CHNH2* fragmentation step giving NH2* + CH* on an Ir(111) slab
functional: harmonic transition-state theory on r²SCAN+rVV10//rev-vdW-DF2
remark: the same calculation in rev-vdW-DF2 missed its lab check on barriers
log10 of the forward rate constant in s⁻¹ (200 °C): 2.7
log10 of the forward rate constant in s⁻¹ (300 °C): 4.7
log10 of the forward rate constant in s⁻¹ (400 °C): 6.1
log10 of the backward rate constant in s⁻¹ (300 °C, per site at unit coverages): 0.6

gas-phase reaction GaMe2(SiMe3) → GaMe2 + SiMe3
functional: r²SCAN-D4//PBE0-D3(BJ)
remark: not checked against measurements
bond dissociation enthalpy at 298 K: 263.9 kJ/mol

the reaction Ru(C2H5)Cp(CO)2(g) + 19 O3(g) → Ru(s) + 7 CO2(g) + 2 CO(g) + 19 O2(g) + 5 H2O(g)
functional: r²SCAN+rVV10//rev-vdW-DF2
remark: this method missed its lab check, putting depositions too far uphill
electronic reaction energy: -71.62 eV
reaction free energy with each gas at 1 bar (200 °C): -80.33 eV
reaction free energy with each gas at 1 bar (300 °C): -82.19 eV
reaction free energy with each gas at 1 bar (400 °C): -84.01 eV

bare Pt(111) versus amorphous SiO2 with 4.1 OH per nm², initial uptake of MoCl5 after the inhibitor 3-hexyne (100 Pa; a full layer wherever it stays), precursor at 10 Pa
functional: transition-state theory on optB88-vdW//r²SCAN+rVV10 (no better than guessing on published processes)
remark: r2SCAN+rVV10 missed its lab check on sticking probabilities; first steps on ideal surfaces, not a film's selectivity; one patch of a glass that a learned potential made; the limits are for a further step that takes 1 s or no time; the slab has a lower form; this approach missed its lab check on selectivity; uptake on Pt(111) is rough; uptake on SiO2 may be too low
lower limit of log10 of the uptake rate on Pt(111) over that on SiO2 (250 °C): -20.0
lower limit of log10 of the uptake rate on Pt(111) over that on SiO2 (400 °C): -19.1
lower limit of log10 of the uptake rate on Pt(111) over that on SiO2 (550 °C): -18.1
upper limit of log10 of the uptake rate on Pt(111) over that on SiO2 (250 °C): 0.0
upper limit of log10 of the uptake rate on Pt(111) over that on SiO2 (400 °C): -9.4
upper limit of log10 of the uptake rate on Pt(111) over that on SiO2 (550 °C): -7.9

surface reaction TiF4* + AlH3* → AlH3F* + TiF3* on the Al-terminated γ-TiAl(110) surface
functional: harmonic transition-state theory on RPBE//rev-vdW-DF2
remark: a bond is so stretched that an adsorbate may be little more than its pieces; may include the slab's own magnetism
log10 of the backward rate constant in s⁻¹ (300 °C, per site at unit coverages): 8.1

gas-phase dissociative ionization e⁻ + Al(tBu)3 → Al(tBu)2 + tBu⁺ + 2 e⁻
functional: ωB97M-V//ωB97X-D3(BJ)
remark: not checked against measurements
thermochemical threshold energy at 0 K: 9.53 eV

freestanding ZrO2 membrane with (100) faces and 6 cation layers, derived from the polar oIII polymorph (Pca2_1), polar axis along c, in-plane lattice parameters relaxed, areas refer to the as-cut cell, clean surfaces
functional: one-shot HSE06 on r²SCAN+rVV10 orbitals and geometries
remark: not checked against measurements; the film left that phase as it relaxed, and what it became depends on the search
excess energy per surface area (mean of both faces, relative to the crystal): 0.970 J/m²
energy relative to the bulk monoclinic (P21/c) phase: 322.0 meV per cation

Al adatom on Al(100)
functional: RPBE
remark: the same calculation in r2SCAN+rVV10 missed its lab check on metal adatoms
adsorption energy from the free atom (negative if bound): -2.803 eV

a regular Si-Si bond near the interface of Si4O5N2 on Si(001), 0.1 Å into the amorphous Si4O5N2 from interface 2, total charge 0, reaction: Si-Si + HF → Si-F + H-Si
functional: RPBE + transition-state theory with a kT/h prefactor
remark: one path at one site in one model; the reactants have a lower arrangement; not checked against measurements
log10 of the zero-point-corrected forward rate per second (at 125 °C): -2.0
log10 of the zero-point-corrected forward rate per second (at 400 °C): 4.3

Co interstitial in a-GeSe2, -1 charge state, Fermi level at the middle of the gap, averaged over supercells using the most stable site in each
functional: PBEsol on r²SCAN geometries
remark: not checked against measurements; a learned potential made the glass; the guest binds to a flaw of the glass in some cells; charge or spin leaves the guest in some cells; this method may prefer other sites
solution energy (against bulk Co): 0.25 eV
solution energy (against a free Co atom): -5.57 eV

decomposition of chemisorbed or physisorbed Al(CH3)2Cl2 to surface-bound Al(CH3)2Cl and Cl on Al/Ni-terminated NiAl(110)
functional: harmonic transition-state theory on RPBE//rev-vdW-DF2
log10 of the forward rate constant in s⁻¹ (200 °C): 7.6
log10 of the forward rate constant in s⁻¹ (300 °C): 8.5
log10 of the forward rate constant in s⁻¹ (400 °C): 9.1
log10 of the backward rate constant in s⁻¹ (300 °C, per site at unit coverages): 10.9

gas-phase dissociation n-C3F7I⁺ → CF3CFCF2I + F⁺, parent molecule: heptafluoro-1-iodopropane
functional: ωB97M-V//ωB97X-D3(BJ)
remark: not checked against measurements
dissociation energy at 0 K: 12.31 eV

slab model of the tetragonal HfO2 (101) surface (P42/nmc, free-standing, 6 cation layers), indices referred to a 3.6 × 3.6 × 5.2 Å cell, clean surfaces, 1 Mg substituting for Hf and 1 O vacancy per 45 Å² surface cell, dopants in the second cation layer from the surface
functional: one-shot HSE06 on r²SCAN+rVV10 orbitals and geometries
remark: the same calculation in r2SCAN+rVV10 missed its lab check; the doped film is only metastable; includes the doped film's leaving its phase with the dopants in the middle
segregation energy from the film's middle (negative if favorable): 0.624 eV per Mg

SiH2Cl2 adsorbed on Si-terminated ZrSi2(021) (axes c < a < b)
functional: detailed balance with unit sticking on rev-vdW-DF2
remark: this method missed its lab check on binding energies
log10 of the desorption rate constant in s⁻¹ (200 °C): 11.8
log10 of the desorption rate constant in s⁻¹ (300 °C): 12.5
log10 of the desorption rate constant in s⁻¹ (400 °C): 12.9

aqueous reaction between H2O2 and the [Al(OH)3(NH2)]⁻ anion yielding NH3 and [Al(OH)3(OOH)]⁻, in pure water, 1 M undissociated molecules, continuum solvation only
functional: LC-ωPBE-D3(BJ)/SMD//B3LYP-D4
remark: checked against only a few measurements
Gibbs energy of reaction at 25 °C: -67.3 kJ/mol

ZnCl2⁻ formation from gaseous ZnCl2(PH3) by electron-induced dipolar dissociation with loss of PH3⁺
functional: ωB97M-V//ωB97X-D3(BJ)
remark: not checked against measurements
thermochemical threshold energy at 0 K: 9.12 eV